Q: What does PBEsol ΔSCF on r2SCAN+rVV10 geometries give for an O atom (in C4O4W; bonded to C; one of 3 alike) of reacted W(CO)6 (split into C4O4W (on Rh) and 2 × CO (on Rh)) on clean Rh(111) surface (coverage 1.01 per nm²) (remark: its lab check passed, but had no case like this; other products may be lower; a charge-transfer final state, so the main line may lie higher)?
A: The Fermi-referenced O 1s XPS binding energy calibrated to a single measured peak is 531.92 eV.

Task: estimate the DFT (r2SCAN) result for an In atom (bonded to 6 O at 2.07 to 2.31 Å) in amorphous InGaZnO4 of low density (4.75 g/cm³) (defect-free, quenched sample 5) (remark: such values missed their lab check, which had only other elements; a learned potential made the glass).
Answer: ¹¹⁵In quadrupole coupling C_Q (eQV_zz/h) 220 MHz and quadrupolar asymmetry parameter η$_Q$ 0.59